| compound | case | theory | remark | HOMO energy relative to the polar Pca2_1 phase, anion-aligned [eV] | ΔE<sub>CBM</sub> vs polar Pca21 phase (anion alignment) [eV] |
|---|---|---|---|---|---|
| HfO<sub>2</sub> in the monoclinic P21/c phase, Al substituting on 12.5% of cation sites and F on 6.25% of anion sites | 0 GPa, Hf<sub>28</sub>Al<sub>4</sub>O<sub>60</sub>F<sub>4</sub> quasirandom supercell, single configuration | HSE06 on r²SCAN+rVV10 geometries | not checked against measurements; a more distorted form of the stress-free polar phase is lower | 0.02 | -0.21 |
| Pbcn-Hf<sub>0.5</sub>Zr<sub>0.5</sub>O<sub>2</sub> containing 3.12 at.% Ta (cation basis) and 1.56 at.% N (anion basis) | 0 GPa, Zr<sub>16</sub>Hf<sub>15</sub>TaO<sub>63</sub>N quasirandom supercell, single configuration | HSE06 on r²SCAN+rVV10 geometries | not checked against measurements | -0.02 | 0.24 |
| nonpolar orthorhombic Pbcn polymorph of HfO<sub>2</sub> in which Al occupies 12.5% and Ti occupies 6.25% of the metal sites while vacancies on 3.12% of the O sites maintain electroneutrality | 0 GPa, Hf<sub>26</sub>Al<sub>4</sub>Ti<sub>2</sub>O<sub>62</sub> quasirandom supercell, single configuration | HSE06 on r²SCAN+rVV10 geometries | not checked against measurements; the polar phase is strongly distorted | -0.28 | 0.07 |
| tetragonal (P42/nmc) ZrO2 with Al on 12.5% of the cation sites and compensating vacancies on 3.12% of the O sites | stress-free, one quasi-random Zr28Al4O62 cell | HSE06 on r²SCAN+rVV10 geometries | not checked against measurements; the polar phase is strongly distorted; the tetragonal cell is distorted, and is tetragonal only on average | -0.05 | -0.03 |
| tetragonal ZrO<sub>2</sub>:Al,Ta (P42/nmc, 6.25% Al and 6.25% Ta relative to all cations) | 0 GPa, Zr<sub>28</sub>Al<sub>2</sub>Ta<sub>2</sub>O<sub>64</sub> quasirandom supercell, single configuration | HSE06 on r²SCAN+rVV10 geometries | not checked against measurements | -0.10 | 0.01 |
| tetragonal ZrO<sub>2</sub>:In,Ta (P42/nmc, 6.25% In and 6.25% Ta relative to all cations) | 0 GPa, Zr<sub>28</sub>In<sub>2</sub>Ta<sub>2</sub>O<sub>64</sub> quasirandom supercell, single configuration | HSE06 on r²SCAN+rVV10 geometries | not checked against measurements | -0.15 | 0.04 |
| nonpolar orthorhombic Pbcn polymorph of HfO<sub>2</sub> in which Y occupies 6.25% and Sc occupies 6.25% of the metal sites while vacancies on 3.12% of the O sites maintain electroneutrality | 0 GPa, Hf<sub>28</sub>Y<sub>2</sub>Sc<sub>2</sub>O<sub>62</sub> quasirandom supercell, single configuration | HSE06 on r²SCAN+rVV10 geometries | not checked against measurements | -0.37 | 0.01 |
| 3.12 cat.% La + 3.12 cat.% Sc co-doped tetragonal HfO<sub>2</sub> (P42/nmc) with compensating O vacancies on 1.56% of O sites | 0 GPa, Hf<sub>30</sub>LaScO<sub>63</sub> quasirandom supercell, single configuration | HSE06 on r²SCAN+rVV10 geometries | not checked against measurements; the tetragonal cell is distorted, and is tetragonal only on average | -0.06 | 0.83 |
| tetragonal P42/nmc Hf<sub>0.5</sub>Zr<sub>0.5</sub>O<sub>2</sub> with Ga substituting 12.5% of the cation sites and charge-compensating vacancies on 3.12% of the O sites | 0 GPa, Hf<sub>14</sub>Zr<sub>14</sub>Ga<sub>4</sub>O<sub>62</sub> quasirandom supercell, single configuration | HSE06 on r²SCAN+rVV10 geometries | not checked against measurements; the tetragonal cell is distorted, and is tetragonal only on average | 0.01 | -0.03 |
| P21/c ZrO<sub>2</sub> co-doped with 3.12% Al and 3.12% Sc on the cation sublattice, charge-compensated by vacancies on 1.56% of O sites | 0 GPa, Zr<sub>30</sub>AlScO<sub>63</sub> quasirandom supercell, single configuration | HSE06 on r²SCAN+rVV10 geometries | not checked against measurements | -0.01 | 0.09 |
| non-polar orthorhombic HfO<sub>2</sub> (space group Pbcn) doped with 12.5 cat.% Ti | 0 GPa, Hf<sub>28</sub>Ti<sub>4</sub>O<sub>64</sub> quasirandom supercell, single configuration | HSE06 on r²SCAN+rVV10 geometries | not checked against measurements | -0.37 | 0.08 |
| tetragonal P42/nmc ZrO<sub>2</sub> with Co substituting 3.12% of the cation sites and charge-compensating vacancies on 1.56% of the O sites | 0 GPa, Zr<sub>31</sub>CoO<sub>63</sub> quasirandom supercell, single configuration | HSE06 on r²SCAN+rVV10 geometries | not checked against measurements | 0.08 | 0.37 |